Simulation summary

According to rev-vdW-DF2 with HSE06 band edges, Cl_i in ZrSiO4 [I41/amd, #141] (Δμi = 0 for all elements, relative to the elemental phases) (remark: a lower state may be missing; not checked against measurements) has a defect formation energy E^f for a mid-gap Fermi level of 4.78 eV and a most stable charge state with the Fermi level at midgap of -1 e.

According to HSE, Fe_Ga in ordered Ga0.75Al0.25P [P-43m, #215] (chemically ordered alloy, elemental reservoirs (Δμi = 0 for all species)) (remark: a hybrid suits this metal reservoir poorly; not checked against measurements) has a defect formation energy E^f for a mid-gap Fermi level of 0.95 eV, a most stable charge state with the Fermi level at midgap of -1 e, a formation energy E_f of the defect with charge 0 for a Fermi level at the top of the valence band of 1.32 eV and a formation energy E_f of the defect with charge -1 for a Fermi level at the top of the valence band of 2.09 eV.